{"formula": "CuAl2Si2As5", "sg": "P1", "xc": "r²SCAN", "density [g/cm³]": 4.24, "energy above competing phases [meV/atom]": 19, "cohesive energy [eV/atom]": 3.78}
{"formula": "BeAs2", "sg": "C2/c", "xc": "r²SCAN", "density [g/cm³]": 4.65, "cohesive energy [eV/atom]": 3.42}
{"formula": "CsK8Br", "sg": "P3m1", "xc": "optB86b-vdW", "density [g/cm³]": 1.32, "energy above competing phases [meV/atom]": 32, "states at Fermi level [per eV per atom]": 0.66}
{"formula": "NiIr2Zn", "sg": "I4/mmm", "xc": "r²SCAN", "density [g/cm³]": 16.00, "energy above competing phases [meV/atom]": 122, "cohesive energy [eV/atom]": 5.10, "states at Fermi level [per eV per atom]": 0.77}
{"formula": "Nb₂MoAl", "sg": "P4₂/mmc", "xc": "r²SCAN", "density [g/cm³]": 7.72, "energy above competing phases [meV/atom]": 58, "cohesive energy [eV/atom]": 5.75, "states at Fermi level [per eV per atom]": 0.99}
{"formula": "Rb₆ZnTl₆Sn₆", "sg": "R3̄", "xc": "r²SCAN", "density [g/cm³]": 5.83, "energy above competing phases [meV/atom]": 41, "cohesive energy [eV/atom]": 2.20}
{"formula": "LuPd2Ag2", "sg": "Cmmm", "xc": "r²SCAN", "density [g/cm³]": 11.58, "energy above competing phases [meV/atom]": 6, "cohesive energy [eV/atom]": 4.25, "states at Fermi level [per eV per atom]": 0.16}
{"formula": "zinc-blende CdSe", "xc": "r2SCAN+rVV10", "density [g/cm³]": 5.59, "energy above competing phases [meV/atom]": -379, "cohesive energy [eV/atom]": 2.73, "experiment": "density 5.74 g/cm³ (zincblende, 300 K); CdSe (P63mc): cohesive energy 2.46 eV per atom (Born-Haber cycle)"}
{"formula": "ZrNb₄", "sg": "C2/m", "xc": "r²SCAN", "density [g/cm³]": 8.13, "energy above competing phases [meV/atom]": 65, "cohesive energy [eV/atom]": 6.19, "states at Fermi level [per eV per atom]": 1.51}
{"formula": "Tl₂Pd₅Se₆", "sg": "P4₂/mnm", "xc": "r²SCAN", "density [g/cm³]": 7.26, "energy above competing phases [meV/atom]": 48, "cohesive energy [eV/atom]": 3.45, "states at Fermi level [per eV per atom]": 0.05}
{"formula": "SmInS₃", "sg": "P2₁/m", "xc": "HSE06+D3", "density [g/cm³]": 5.59, "energy above competing phases [meV/atom]": 10, "experiment": "SmInS3 (orthorhombic, Pbam): density 5.08 g/cm³ (directly measured density)"}
{"formula": "Sr₂Fe₂O₅", "sg": "Pbam", "xc": "r²SCAN", "density [g/cm³]": 5.28, "energy above competing phases [meV/atom]": -5, "cohesive energy [eV/atom]": 5.39}
{"formula": "KPb₄V₃O₁₂", "sg": "P6₃", "xc": "r2SCAN+U", "density [g/cm³]": 6.10, "energy above competing phases [meV/atom]": -18}
{"formula": "KBaIn₂Nb₄O₁₂", "sg": "R3̄m", "xc": "r²SCAN", "density [g/cm³]": 6.07, "energy above competing phases [meV/atom]": 116, "cohesive energy [eV/atom]": 5.95, "states at Fermi level [per eV per atom]": 0.17}
{"formula": "TaNb₂Sn", "sg": "P4̄m2", "xc": "r²SCAN", "density [g/cm³]": 10.83, "energy above competing phases [meV/atom]": 1, "cohesive energy [eV/atom]": 6.20, "states at Fermi level [per eV per atom]": 1.25}
{"formula": "ZnB₄P₄", "sg": "R3m", "xc": "r²SCAN", "density [g/cm³]": 3.45, "energy above competing phases [meV/atom]": 184, "cohesive energy [eV/atom]": 4.67, "states at Fermi level [per eV per atom]": 0.17}
{"formula": "perovskite-type YRh₃B", "xc": "r2SCAN+rVV10", "density [g/cm³]": 9.40, "energy above competing phases [meV/atom]": -49, "cohesive energy [eV/atom]": 6.44, "states at Fermi level [per eV per atom]": 0.61}
{"formula": "CaTa₂N₂", "sg": "P3̄m1", "case": "spin-restricted", "xc": "r²SCAN", "density [g/cm³]": 10.58, "cohesive energy [eV/atom]": 6.57, "states at Fermi level [per eV per atom]": 0.582}
{"formula": "Zr₆NbN₈", "sg": "P6₃/mmc", "xc": "r²SCAN", "density [g/cm³]": 6.70, "energy above competing phases [meV/atom]": 56, "cohesive energy [eV/atom]": 7.00, "states at Fermi level [per eV per atom]": 0.33}
{"formula": "SrAl12O19", "sg": "P63mc", "xc": "r²SCAN", "density [g/cm³]": 4.02, "energy above competing phases [meV/atom]": -5, "cohesive energy [eV/atom]": 6.41}
{"formula": "ZrWO₄", "sg": "I4₁/amd", "xc": "r2SCAN+U", "density [g/cm³]": 8.87, "energy above competing phases [meV/atom]": 42}
{"formula": "TlCuO", "sg": "I4̄m2", "xc": "r2SCAN+U", "density [g/cm³]": 8.23, "energy above competing phases [meV/atom]": 8}
{"formula": "HfO", "sg": "P-62m", "xc": "r²SCAN", "density [g/cm³]": 12.98, "energy above competing phases [meV/atom]": 80, "cohesive energy [eV/atom]": 7.39, "states at Fermi level [per eV per atom]": 0.01}
{"formula": "HfTaZnGa₄Ge", "sg": "P2", "xc": "r²SCAN", "density [g/cm³]": 10.05, "energy above competing phases [meV/atom]": 64, "cohesive energy [eV/atom]": 4.13, "states at Fermi level [per eV per atom]": 0.18}
{"formula": "ScTiB₄", "sg": "P6/mmm", "xc": "r²SCAN", "density [g/cm³]": 4.07, "energy above competing phases [meV/atom]": 7, "cohesive energy [eV/atom]": 6.58, "states at Fermi level [per eV per atom]": 0.22}
{"formula": "BaMg₂Ag₄", "sg": "I4/mmm", "xc": "r²SCAN", "density [g/cm³]": 6.53, "energy above competing phases [meV/atom]": 38, "cohesive energy [eV/atom]": 2.63, "states at Fermi level [per eV per atom]": 0.32}
{"formula": "La₅Sb₃", "sg": "P6₃/mcm", "xc": "r²SCAN", "density [g/cm³]": 6.63, "energy above competing phases [meV/atom]": 15, "cohesive energy [eV/atom]": 4.59, "states at Fermi level [per eV per atom]": 0.80}
{"formula": "Mg₂TiS₄", "sg": "Imma", "xc": "rev-vdW-DF2", "density [g/cm³]": 2.63, "energy above competing phases [meV/atom]": 83}
{"formula": "Nd₄Cd₁₅S₂₁", "sg": "P31m", "xc": "r²SCAN", "density [g/cm³]": 4.64, "energy above competing phases [meV/atom]": 44}
{"formula": "B₄O₃N₂", "sg": "Fmm2", "xc": "r2SCAN+rVV10", "density [g/cm³]": 2.29, "energy above competing phases [meV/atom]": 98, "cohesive energy [eV/atom]": 6.78}
{"formula": "Pd5Cu5B2", "sg": "F-43m", "xc": "r²SCAN", "density [g/cm³]": 9.93, "energy above competing phases [meV/atom]": 27, "cohesive energy [eV/atom]": 4.51, "states at Fermi level [per eV per atom]": 0.28}
{"formula": "Mg₃B₃C₃Bi", "sg": "R3", "xc": "r²SCAN", "density [g/cm³]": 4.18, "energy above competing phases [meV/atom]": 150, "cohesive energy [eV/atom]": 4.98, "states at Fermi level [per eV per atom]": 0.02}